HSE06 hybrid DFT predicts that the (10-10) face of Al2 Fe3 Ge1 in P63/mmc (slab thickness = 4.2 Å) has a calculated band gap of 0.00 eV.

HSE03 predicts that the (100) face of Ag1 Si2 Sr1 Zn1 in I-4m2 (slab thickness = 6.4 Å) has a calculated band gap of 0.00 eV.

TASK gives the (001) face of Ir1 Si1 Ta1 in Pnma (slab thickness = 3.6 Å) a calculated band gap of 0.00 eV.

HISS predicts that NaLi2LaP2 in P-3m1 has a calculated band gap of 1.42 eV.

HSEsol predicts that a (100) surface slab of Hf1 O2 (with a thickness of about 7 Å) has a calculated band gap of 5.29 eV.

HSE06 hybrid DFT gives the (0001) face of Sn2 V1 in P6422 (slab thickness = 7.3 Å) a calculated band gap of 0.00 eV.

HSE06 hybrid DFT gives a 2D form of C2 Mn1 O6 in R-3 (N = 2 layers) a calculated band gap of 3.33 eV.

optPBE-vdW predicts that Fe2 La1 Si1 in R-3m has a calculated band gap of 0.00 eV.

HSE12 gives Au1 S2 Sb1 in P-1 a calculated band gap of 1.98 eV.

HSE12s gives a (001) film of LuVO4 (about 8 Å thick (on the ordered crystal's own axes), with S for the outermost O) a calculated band gap of 1.93 eV.

HSE06 hybrid DFT gives Au4 Ni1 Y5 in P4/mmm a calculated band gap of 0.00 eV.

DFT (PBEsol) gives the (110) surface of Ba2YMoO6 in Fm-3m (8.8 Å film) a calculated band gap of 0.00 eV.